compound & system & functional & remark & log10 of the rate constant of the reaction from the adsorbed state in s⁻¹ (250 °C) \\
\hline
amorphous Al2O3 with 7.2 OH per nm² & reaction C4H12NSi* + H2 → C4H13NSi + H* at a full inhibitor layer of bis(dimethylamino)dimethylsilane (bound by SiMe2(NMe2)2 + H* → SiC4H12N* + C2H7N; 1.8 per nm²), 1.11 nm² cell, gas at 10 Pa & transition-state theory on HSE06-D3(BJ)//r2SCAN+rVV10 & r2SCAN+rVV10 missed its lab check on layers' densities and losses; one patch of a glass that a learned potential made; the slab has a lower form; with estimated vibrations & -10.7 \\
a-SiO$_{2}$ with a surface OH coverage of 4.1 per nm² & reaction [C2H3O2]* + HfCp(NMe2)3 → NMe2* + [C2H3O2]Hf(C5H5)(NMe2)2 (HfCp(NMe2)3 = (cyclopentadienyl)tris(dimethylamido)hafnium) at a full inhibitor layer of acetic acid (bound by AcOH + OH* → C2H3O2* + H2O; 3.4 per nm²), cell footprint 1.45 nm², gas pressure set to 10 Pa & transition-state theory on optB88-vdW//r2SCAN+rVV10 & not checked against measurements; an unconfirmed saddle; one patch of a glass that a learned potential made; the slab has a lower form; with estimated vibrations & 0.7 \\